Ni5Pd3 (space group I4/mmm), (001) in-plane biaxial strain of -0.5%; DFT (PBEsol); density of states within about 0.2 eV of the Fermi level: 1.683 states/eV per atom; spin polarisation near the Fermi level: -78.81 %; largest spin moment on one atom: 0.814 μB